DFT results

Ti2VPd in P4/mmm, no. 123 was studied in r2SCAN + SOC, where its orbital moment μL of V with magnetisation parallel to [1 −1 0] equals -0.013 μB and its μ_orb of V (spins ∥ c) equals -0.014 μB. Ag2Au7Ge2 in Immm, no. 71 was studied in r²SCAN, where its unscreened Drude plasma energy equals 5.70 eV, its lowest of the three principal unscreened plasma energies equals 5.65 eV, its localised surface plasmon Q factor (−ε1/ε2) for 633 nm light equals 0.91, its solar absorptance of an opaque sample equals 25 %, its visible transmittance T_vis at a film thickness of 10 nm equals 27 % and its spectral width of the hyperbolic regime equals 0.00 eV. Sr2NiPdIn4 in Amm2, no. 38 was studied in r²SCAN, where its plasma energy ħω_p equals 3.89 eV, its rms Fermi velocity ⟨v_F²⟩^(1/2) equals 5.83 ×10⁵ m/s, its ρ0λ product equals 20.4 ×10⁻¹⁶ Ω m², its minimum plasma frequency equals 3.44 eV, its largest intraband plasma frequency equals 4.14 eV and its product of bulk resistivity and mean free path (ρ0λ) along the optimal axis equals 18.7 ×10⁻¹⁶ Ω m². Within r2SCAN+U, orthorhombic FeGaO3 is found to have a mean Bader charge on iron atoms of 1.93 e, a mean Bader charge on gallium atoms of 1.97 e and a mean Bader charge on oxygen atoms of -1.30 e.